| formula | case | theory | remark | result |
|---|---|---|---|---|
| wet chemical oxidation of the Ge-Si bond in SiGe (cluster model Ge(GeH₃)₂(OH)-SiH₃) by HO₂⁻ in water | 3 further explicit waters, etchant at 1 mol/L, multistep oxidation | r2SCAN-D4/SMD//B3LYP-D4 | this method missed its lab check | relative Gibbs energy of the pre-reactive complex (25 °C, separated reactants as zero) 0.9 kJ/mol; free energy of the Si–O bond-forming transition state TS1 relative to the isolated reactants at 25 °C 23.3 kJ/mol; Gibbs free energy of the first intermediate (bond intact) relative to the separated reactants at 25 °C 3.3 kJ/mol; free energy of INT2 (bond broken, no replacement group bound) with respect to the isolated reactants at 25 °C 0.3 kJ/mol; Gibbs energy of the third transition state relative to the separated reactants (Ge-O forms and O-O breaks, 25 °C) 9.6 kJ/mol; ΔG of the product complex vs. separated reactants (25 °C) -441.5 kJ/mol |
| rutile TiO₂ with 2 Ti replaced by Sc and 2 O by Cl in a supercell of 8 formula units | lowest arrangement found, stress-free, space group Imma | r2SCAN+rVV10 | not checked against measurements | computed electronic band gap 2.5 eV |